DFT results

Ni-In-Al compound Ni3InAl2 in P4/mmm, (101) facet, 11.1 Å thick by DFT (r2SCAN) -> electron work function 4.22 eV
TaNbW4 in P-3m1, (10-10) surface, 11.7 Å film by r²SCAN+SOC (remark: doubtful) -> average DOS within approximately ±0.2 eV of the Fermi level 0.646 states/eV per atom
IrGa2 in P-62m, (10-10) surface, 6.1 Å film by DFT (r2SCAN) -> calculated bandgap energy 0.00 eV
Ti3NbGe5Si3 in P2, point defect Cu_{Ge} (next to 4 Ge, 1 Nb, 5 Si and 4 Ti), substitution level 1/15 by r²SCAN+SOC -> average DOS within approximately ±0.4 eV of the Fermi level 0.362 states/eV per atom
Cd2HgS2Te in I-4m2, point defect P_{Te}, substitution level 1/5 by r²SCAN+D3(BJ) (remark: doubtful) -> net μ_spin per cell 0.478 μ_B, largest on-site spin moment 0.121 μ_B
MgGaAs (magnesium gallium arsenide) in C2, (100) facet, 7.4 Å thick by HSE12s -> ionization energy 4.68 eV
IrPt in I41/amd, (001) surface, 15.5 Å film by DFT (r2SCAN) -> mean nearest-neighbour distance 2.708 Å, film thickness (nucleus to nucleus) 13.63 Å, shortest interatomic contact 2.642 Å
Cu-In compound Cu2In in Fd-3m, point defect B_{i}^×, in the indium-rich limit, using a cell of 24 atoms by vdW-DF2 (remark: doubtful: it includes the strain energy of another functional's geometry) -> defect formation enthalpy ΔHf 3.70 eV
GeSi3C in Cm, neutral C vacancy (next to 1 Ge and 3 Si), 40-atom cell, from the pure elements by hybrid DFT (HSE06) (remark: doubtful: it includes the strain energy of another functional's geometry) -> defect formation enthalpy ΔHf -0.93 eV
Ga5Ge (gallium germanide) in Cmmm, (010) facet, 6.0 Å thick by DFT (r2SCAN) -> γ_surf 0.59 J/m^2
Pd-Au-Al compound PdAu2Al6 in Immm, (100) facet, 8.5 Å thick by DFT (LDA) -> electron work function 4.63 eV
Pt-Au-Ag compound Pt2Au3Ag2 in C2/m, (001) facet, 17.0 Å thick by hybrid DFT (HSE06) -> calculated bandgap energy 0.00 eV
Mg-Ag-In compound Mg2Ag3In in P-3m1, (11-20) facet, 7.0 Å thick by hybrid DFT (HSE06) -> electron work function 4.17 eV
ZrIn2 in I41/amd, (001) surface, 20.3 Å film by MVS -> calculated bandgap energy 0.00 eV
ZrNbO4 (zirconium niobium oxide) in I41md, (110) facet, 7.2 Å thick by DFT (LDA) -> calculated bandgap energy 0.00 eV
BaNd2CoO5 (barium neodymium cobalt oxide) in Immm, (100) facet, 3.7 Å thick by DFT (PBEsol) -> electron work function 2.60 eV